Calculated properties

formula, symmetry, functional, result
ordered Mg0.25Zn0.75S0.25Te0.25Se0.5, Pmm2, r2SCAN, maximum phonon frequency at Γ (simulation cell) 307.3 cm^-1; ΔE_mix vs. Pmm2 MgZn3SSe3 and Pmm2 MgZn3STe3 14.80 meV atom⁻¹
Cd2Mg3ZnS2Se4, P1, HSE06, maximum phonon frequency at Γ (simulation cell) 346.5 cm^-1; ΔE_mix vs. Imm2 CdZn2SSe2 and Imm2 CdMg2SSe2 3.369 meV atom⁻¹
ordered In0.5Ga1.5Te5, Cm, r2SCAN+D3(BJ), maximum phonon frequency at Γ (simulation cell) 249.0 cm^-1; ΔE_mix vs. Cc In2Te5 and Cc Ga2Te5 5.385 meV atom⁻¹
silicon(IV) selenide, P-3m1, PET-OMat-S+D3(BJ) (machine-learned potential), maximum phonon frequency at Γ (simulation cell) 454.2 cm^-1